Computed values

According to r2SCAN, tetragonal Mg2BaSi2 (#139) (DFT-r2SCAN optimised crystal structure) has a ballistic conductance per area (across the (001) plane) of 0.101 ×10¹⁵ S/m², a ballistic conductance per area (across the (100) plane) of 0.119 ×10¹⁵ S/m², a ballistic conductance per area (across the (110) plane) of 0.121 ×10¹⁵ S/m², a ballistic conductance per area (across the (101) plane) of 0.120 ×10¹⁵ S/m² and a ballistic conductance per area (across the (111) plane) of 0.120 ×10¹⁵ S/m².